compound; symmetry; system; functional; remark; result
ErSeO3F; P21/c; -; r²SCAN; -; "electron Fröhlich coupling constant 4.21; electron polaron binding energy E_p 231 meV; polaron-renormalized electron effective mass 5.1 mₑ; Fröhlich coupling constant α for holes 5.73; ⟨ħω_LO⟩ 52 meV"
In4ZnP4S; R3m; inner-shell 3d5/2 electrons of In atoms; HSE06; -; binding energy with respect to the top of the valence band 441.26 eV
L12 Co3Ta; -; -; r²SCAN; without LO-TO splitting; highest optical phonon frequency at Γ 264 cm^-1
TmTlTe2; R-3m; -; r²SCAN+rVV10; -; "Tl-projected mean phonon frequency 43 cm^-1; Tm-projected mean phonon frequency 91 cm^-1; Te-projected mean phonon frequency 97 cm^-1"